HISS predicts that oxygen vacancy (V_O) in the vicinity of the Al2O3/Ge(001) interface (3.5 Å into the amorphous Al2O3 film, measured from interface 1 (top (001) surface of Ge in contact with Al2O3), site with 3-fold coordination to Al) (remark: one site in one model; one charge is only metastable; includes a wider rearrangement of the stack; not converged with the cell's size; a lower structure may be missing; the same calculation in HSE06 missed its lab check) has a (+2/+1) charge transition level above the Ge VBM of 2.89 eV and a (+2/0) charge transition level above the Ge VBM of 1.90 eV. hybrid DFT (HSE06) gives H interstitial near the Ge(001) interface with GeO2 (4.2 Å into Ge from interface 1, 2 Ge bonds at q = +1, 1 Ge bonds at q = -1) (remark: one site in one model; a metastable level; this method missed its lab check) a (+1/0) charge transition level above the Ge VBM of 0.38 eV, an Ec − E(+1/0), Ge of 0.29 eV, a (+1/0) charge transition level above the VBM of amorphous GeO2 of 3.92 eV and a conduction band minimum of amorphous GeO2 minus the (+1/0) charge transition level of 1.27 eV. TASK predicts that Ge_2O≡Ge dangling bond near the Ge(001)/HfO2 interface (bottom interface Ge(001)/HfO2, no. 2, 0.3 Å on the Ge side) (remark: one site in one model; one charge is only metastable; the same calculation in HSE06 failed its lab check on Si and SiC) has a (+1/0) charge transition level above the Ge VBM of -0.39 eV. DFT (r2SCAN) gives an unsaturated bond on a Ge atom bonded to three other Ge atoms, close to the interface of SiO2 on Ge(001) (0.7 Å from interface 1 on the Ge side) (remark: one site in one model; one charge is only metastable; the same calculation in HSE06 failed its lab check on Si and SiC) a (0/-1) charge transition level above the Ge VBM of -0.25 eV.